Calculated properties

Crystal, Symmetry, Method, Result
Ba₄Se₂BrCl, #10, r²SCAN+rVV10, hyperbolic window width 0.00 eV; mean imaginary dielectric constant ε₂ due to interband transitions at wavelengths of 800 to 2500 nm 0.72
WMoTeSe₃, #187, r²SCAN+rVV10, volume 21.8 Å³/atom
CsLiPu₂F₈, #10, HSE06, calculated direct band gap 3.59 eV
KAu, #221, r2SCAN, N(EF) 0.018 per eV per atom
Pr₃Tl, #221, r2SCAN, local magnetic moment on Pr excluding 4f moments 0.25 μ_B
RaZnAm₂O₅, #140, r2SCAN, energy above hull (E_hull) 45 meV per atom; cohesive energy per atom 5.12 eV per atom; ρ 10.65 g/cm3; formation energy with SOC -2.748 eV per atom
CeNpSbN₂, #107, r2SCAN, electronic density of states N(EF) with SO coupling 0.72 per eV per atom
NASICON-type AgZr₂(PO₄)₃, -, r²SCAN + spin-orbit coupling, r2SCAN+SOC band gap 4.35 eV
K₃Mg₂Cl₆F, #139, r²SCAN+rVV10, me* 0.44 m_0
ScRh₅Zn₄, #123, r2SCAN, Re(ε) at 633 nm -1.8; absorptive part ε2 of the complex permittivity for 633 nm light 14
LaPdAs, P-6m2, r2SCAN, formation energy -1.38 eV per atom
Sr₂Pd₃PtSi₄, #115, r2SCAN, absorption cross section per unit volume of a small sphere in water from 400 to 700 nm 37 μm²/μm³; absorption cross section per unit volume of a small sphere in water from 700 to 1350 nm 4.2 μm²/μm³